SCAN gives CuPt-ordered In0.5Ga0.5P (remark: doubtful: it includes the strain energy of another functional's geometry) a heat of formation of -0.35 eV/atom.